Computed values

Task: estimate the r2SCAN+rVV10//rev-vdW-DF2 result for the reaction 2 Ir(CH2CHCH2)(CO)3(g) + 9 Al(CH3)3(g) → Ir2Al9(s) + 33/2 C2H2(g) + 6 CO(g) + 29 H2(g) (remark: this method missed its lab check, putting depositions too far uphill).
Answer: electronic energy change of the reaction, ΔE 52.17 eV, ΔG_rxn (200 °C, each gas at 1 bar) 23.37 eV, ΔG_rxn (300 °C, each gas at 1 bar) 18.63 eV and ΔG_rxn (400 °C, each gas at 1 bar) 13.83 eV

Task: estimate the rev-vdW-DF2 result for the reaction Ru(CH2CHCH2)2(cod)(g) + 3 H2(g) → Ru(s) + 7 C2H4(g) (cod: 1,5-cyclooctadiene) (remark: this method missed its lab check, putting depositions too far uphill).
Answer: electronic energy change of the reaction, ΔE 1.89 eV, ΔG_rxn (200 °C, each gas at 1 bar) -1.32 eV, ΔG_rxn (300 °C, each gas at 1 bar) -2.01 eV and ΔG_rxn (400 °C, each gas at 1 bar) -2.67 eV